First-principles data

- HfC (#225), interstitial F diffusion, F on the C sublattice in equilibrium, displaced C ejected, ambient 1 bar of F<sub>2</sub>, dilute-limit, compound formation neglected: r²SCAN + harmonic transition-state theory (remark: not checked against measurements; reaching this path from the most stable site may cost more) log10 of the permeability in atoms/(m s) (100 °C) -21.4, log10 of the permeability in atoms/(m s) (400 °C) -3.7, log10 of the permeability in atoms/(m s) (800 °C) 4.5
- PtAl<sub>2</sub> (#225), interstitial Br diffusion, Br replacing Pt at rest, the Pt atom kicked out, gas reference HBr and H<sub>2</sub> at 1 bar each, dilute, no compounds formed: RPBE + harmonic transition-state theory on rescaled r²SCAN geometries and vibrations (remark: not checked against measurements; the lowest interstitial has a host atom off its site, which may take a high barrier to reach; in the undisturbed crystal it would dissolve less, bind to vacancies much more strongly and perhaps move faster; one saddle of the network is mostly a move of host atoms, with an assumed prefactor; reaching this path from the most stable site may cost more) log10 of the permeability in atoms/(m s) (100 °C) -39.2, log10 of the permeability in atoms/(m s) (400 °C) -13.7, log10 of the permeability in atoms/(m s) (800 °C) -1.8
- TaN (#189), interstitial I diffusion, I on the N site with that atom kicked out in the ground state, along the fastest diffusion direction, [001], at 1 bar I2, assuming a dilute solution and no compound formation: RPBE + harmonic transition-state theory on rescaled r²SCAN geometries and vibrations (remark: not checked against measurements; the small cell strains the interstitial, raising its energy; the small cell strains the saddle, raising its energy; one saddle of the network is mostly a move of host atoms, with an assumed prefactor; a lower path may have been missed) log10 of the permeability in atoms/(m s) (100 °C) -200.0, log10 of the permeability in atoms/(m s) (400 °C) -103.4, log10 of the permeability in atoms/(m s) (800 °C) -58.6
- WSi2 (I4/mmm), C migration by the interstitial mechanism, in the fastest direction, within the (001) plane, under 1 bar each of CH4 and H2, as if the solution stayed dilute and no compound formed: RPBE + harmonic transition-state theory on rescaled r²SCAN geometries and vibrations (remark: not checked against measurements) log10 of the permeability in atoms/(m s) (100 °C) -56.6, log10 of the permeability in atoms/(m s) (400 °C) -19.1, log10 of the permeability in atoms/(m s) (800 °C) -1.4